{"formula": "aluminum orthoarsenate (AlAsO4)", "sg": "P21", "case": "(100) facet, film 13.3 angstroms in thickness", "xc": "DFT-LDA", "remark": "doubtful: a missing or small moment may come from starting with too little spin, or none", "calculated E_gap [eV]": 0.0}
{"formula": "Co6Ni7Cu", "sg": "P3m1", "xc": "v2-sregTM", "near-Fermi-level density of states (DOS, window half-width ≈ 0.4 eV) [states/eV per atom]": 1.004, "spin polarization P close to the Fermi level [%]": -67.47, "highest spin moment of any atom [μ_B]": 1.808}
{"formula": "LiYS2(001) slab", "sg": "I41/amd", "case": "film 11.0 angstroms in thickness", "xc": "WC", "VBM depth below vacuum [eV]": 4.8}
{"formula": "MnOF2", "sg": "P21/c", "case": "(010) surface, 7.4 Å film", "xc": "HSE", "conduction band minimum below the vacuum level [eV]": 5.7}
{"formula": "MgCd4Se2Te3(11-20) slab", "sg": "R3m", "case": "film 6.7 angstroms in thickness", "xc": "HSE", "surface formation energy [J/m²]": 0.3}
{"formula": "Mn2Cr3AlS8", "sg": "R-3m", "case": "neutral antisite Mn on the Cr sublattice, periodic cell with 28 atoms", "xc": "HSE", "calculated widest gap in the density of states around E_F [eV]": 1.046, "calculated electronic gap between occupied and empty levels [eV]": 0.000, "M_tot per cell [μ_B]": 1, "highest spin moment of any atom [μ_B]": 4.413}
{"formula": "GeSi3C3Sn", "sg": "P1", "case": "neutral vacancy on the C sublattice (site 1 of 6), periodic cell with 32 atoms", "xc": "HSE", "near-Fermi-level density of states (DOS, window half-width ≈ 0.4 eV) [states/eV per atom]": 0.118}
{"formula": "Ti2PtPdIn2", "sg": "P-6m2", "case": "Ga substituting for In (next to 3 Pd, 2 Pt and 6 Ti), 1 in 12", "xc": "r2SCAN+SOC", "near-Fermi-level density of states (DOS, window half-width ≈ 0.4 eV) [states/eV per atom]": 0.683}